Calculated properties

Ag₅Pd₂ (C2/c, no. 15) / EAM (force field) (remark: without LO-TO splitting) / highest Γ-point phonon frequency 182 cm-1